{"formula": "NaCl-type BaTe", "xc": "hybrid DFT (HSE06)", "ΔH_f [eV per atom]": -2.0, "lab value": "formation enthalpy = -64.4 kcal/mol (298 K)"}
{"formula": "orthorhombic BrCdHgS", "sg": "Cmmm, orthorhombic", "xc": "DFT-PBEsol", "ΔH_f [eV per atom]": -0.3}
{"formula": "Mo2BC", "sg": "Cmcm", "xc": "revPBE", "ΔH_f [eV per atom]": -0.3}
{"formula": "K2EuSiSe5", "sg": "P21/c", "xc": "optB86b-vdW", "ΔH_f [eV per atom]": -1.1}
{"formula": "monoclinic GeP", "sg": "C2/m", "xc": "optB88-vdW", "ΔH_f [eV per atom]": 0.0, "lab value": "formation enthalpy = -21 kJ/mol (298.15 K)"}
{"formula": "Heusler Fe2MnSi", "xc": "r2SCAN+D4", "ΔH_f [eV per atom]": -0.2}
{"formula": "orthorhombic Nd2Te3", "sg": "Pnma, orthorhombic", "xc": "DFT-PBEsol", "ΔH_f [eV per atom]": -1.5, "lab value": "Nd2Te3 (phase not stated): formation enthalpy = -190 kcal/mol (298 K)"}
{"formula": "hübnerite (MnO4W)", "xc": "r2SCAN+rVV10, corrected for spin-orbit coupling", "ΔH_f [eV per atom]": -2.3, "lab value": "formation enthalpy = -1305 kJ/mol (monoclinic, 298 K)"}